Q: What does the study of a defect (r2SCAN+rVV10, against HSE06's band edges) give for a Cs-site vacancy (V_Cs) in monoclinic ordered CsTe₀.₇₅Se₀.₂₅ [#10]?
A: The defect formation energy at mid-gap under the most favorable growth conditions is 0.49 eV.

Q: What does r²SCAN give for orthorhombic Ni₅Ir₂Al₅Si₃ [#25]?
A: The net spin moment is 0.00 μ_B/atom.

Q: What does HSE06 give for triclinic ordered AgSn₀.₂₅Ge₀.₇₅PH₃I₂Br [#1]?
A: The average volume per atom is 28.5 A^3/atom.

Q: What does r²SCAN give for the (011) face of alpha-PbO2-type germanium oxide [#60]?
A: The γ_surf is 1.43 J m⁻².

Q: What does r²SCAN give for orthorhombic Sr₂HfO₄ [#61]?
A: The formation energy is -3.45 eV per atom.

Task: estimate the HSE06 result for orthorhombic Cs₂NdCl₅ [#62] (remark: 4f levels left out).
Answer: theoretical band-gap energy 5.90 eV

Q: What does HSE06 give for tetragonal Cd₁₁Si₄O₁₈F₂ [#99]?
A: The average volume per atom is 13.3 A^3/atom.

Q: What does r²SCAN give for orthorhombic Mg₂NBr [#33]?
A: The formation energy is -1.12 eV per atom.

Q: What does r²SCAN give for tetragonal ordered Sn₀.₀₂₅Ge₀.₆₂₅Si₀.₃₅ [#81]?
A: The hydrogenic donor ionization energy ED is 7.8 meV, the effective Bohr radius of a hydrogenic donor is 65.3 angstrom and the ε_static (point-charge screening) is 14.2.

Task: estimate the r2SCAN+rVV10 result for orthorhombic LiZn₆AlO₈ [#31].
Answer: incompressibility 138 GPa

Task: estimate the r²SCAN result for tetragonal ZrCuP₂ [#129].
Answer: average volume per atom 15.1 A^3/atom

Q: What does r²SCAN give for monoclinic Rb₂Pt₂CuAg [#12]?
A: The net spin moment is 0.00 μ_B/atom.

Task: estimate the r²SCAN result for the (021) face of orthorhombic FeRuGa₆ [#65] (no spin).
Answer: electron work function 4.26 eV

Q: What does r2SCAN+rVV10 give for Gd4IrTe3 [P21/m]?
A: The incompressibility is 54 GPa.

Q: What does r2SCAN+rVV10 give for tetragonal RuIn₁₅Sb₁₆ [#119]?
A: The net spin moment is 0.00 μ_B/atom.

Task: estimate the G0W0@r2SCAN (with r2SCAN's spin-orbit coupling added) result for monoclinic Ba₅In₃HfTa₃O₁₈ [#12].
Answer: theoretical direct QP gap (G₀W₀+SOC) 4.79 eV and theoretical difference between the direct and fundamental band gaps (G0W0+SOC) 0.12 eV

Q: What does r²SCAN give for tetragonal CsOs₁₂Si₁₀As₂ [#123]?
A: The modulus of rigidity is 78 GPa and the Young's modulus (Y) is 194 GPa.

Q: What does r2SCAN+D4 give for trigonal BPO₄NH₃ [#143]?
A: The formation energy is -1.69 eV per atom.

Task: estimate the r²SCAN result for orthorhombic SrIrO₃ [#65].
Answer: maximum local magnetic moment 0.52 μ_B, μ_0M_s 0.01 T, spin polarization ratio at the Fermi energy (absolute value) 11 % and energy gain of the FM state over the most stable alternative spin configuration -42.5 meV per magnetic atom

Q: What does r²SCAN give for pyrite-type PtP2 [Pa-3]?
A: The density is 9.10 g/cm^3 and the cohesive energy is 4.94 eV per atom.
As measured, it has a density of 9.245 g/cm³ (x-ray).

Q: What does r²SCAN give for the (221) face of monoclinic Ti₈O₂N₃ [#12]?
A: The γ_surf is 1.64 J m⁻².

Q: What does r²SCAN give for rhombohedral Zn₂ScSbO₆ [#146]?
A: The theoretical band-gap energy is 3.35 eV.

Q: What does r²SCAN give for orthorhombic TaMoCN [#25]?
A: The density is 11.88 g/cm^3, the energy relative to competing phases is 22 meV/atom, the cohesive energy is 7.21 eV per atom and the DOS at the Fermi level is 0.08 per eV per atom.

Task: estimate the HSE06, as a correction to r2SCAN+rVV10 result for the (211) face of tetragonal KTbCl₄ [#125] (against: Si) (remark: about 0.4 eV less on a face of like energy; 4f levels left out).
Answer: IP_HSE06 8.04 eV and EA (HSE06) 3.24 eV